Computed values

With r2SCAN, we obtain for Cs4Mg2Cd2Sb3As (space group #42) a mean distance from Sb to its 4 nearest neighbours of 2.958 Å.
With r2SCAN, we obtain for ZnGeSbP (space group #24) a mean distance from Sb to its 4 nearest neighbours of 2.601 Å.
With r2SCAN, we obtain for Mg4NbSbAs6 (space group #8) a mean distance from Sb to its 4 nearest neighbours of 2.590 Å and a mean distance from Nb to its 4 nearest neighbours of 2.478 Å.
Calculations on InGa3Al4Sb7As (space group #1) with HSE06 yield a mean distance from Sb to its 4 nearest neighbours of 2.678 Å.
Calculations on Ag2BiSbO2S2 (space group #74) with HSE06+D3 yield a mean distance from Sb to its 4 nearest neighbours of 2.184 Å.
Calculations on SrZrSbAsO8 (space group Cm) with HSE06 yield a mean distance from Sb to its 4 nearest neighbours of 1.861 Å.
Calculations on InAl3P2Sb2 (space group #8) with r2SCAN yield a mean distance from Sb to its 4 nearest neighbours of 2.648 Å.
Calculations on Co4In4Sn2BiSb (space group Pm) with r2SCAN yield a mean distance from Sb to its 4 nearest neighbours of 2.629 Å and a mean distance from Bi to its 4 nearest neighbours of 2.722 Å.
Calculations on Ga4Al4As6BiSb (space group #6) with PBEsol yield a mean distance from Sb to its 4 nearest neighbours of 2.609 Å and a mean distance from Bi to its 4 nearest neighbours of 2.659 Å.
Calculations on YScTa2Ir4Sb3P (space group Pm) with HSE06 yield a mean distance from Sb to its 4 nearest neighbours of 2.695 Å and a mean distance from P to its 4 nearest neighbours of 2.700 Å.
Calculations on YScTa2Ir4Sb2P2 (space group Pm) with HSE06 yield a mean distance from Sb to its 4 nearest neighbours of 2.715 Å and a mean distance from P to its 4 nearest neighbours of 2.607 Å.
With PBEsol, we obtain for ZnGeSbAs (space group #24) a mean distance from Sb to its 4 nearest neighbours of 2.608 Å.
Calculations on Lu2SbPO8 (space group #111) with r2SCAN (remark: doubtful: two programs disagree under PBEsol) yield a mean distance from Sb to its 4 nearest neighbours of 1.891 Å.
With r2SCAN, we obtain for GaAl3As2Sb2 (space group #6) a mean distance from Sb to its 4 nearest neighbours of 2.645 Å.
Calculations on Pt4BiSb3Se4 (space group #8) with r2SCAN yield a mean distance from Sb to its 4 nearest neighbours of 2.659 Å and a mean distance from Bi to its 4 nearest neighbours of 2.756 Å.
With r2SCAN, we obtain for In3Ga3P2Sb2As2 (space group #5) a mean distance from Sb to its 4 nearest neighbours of 2.702 Å and a mean distance from As to its 4 nearest neighbours of 2.552 Å.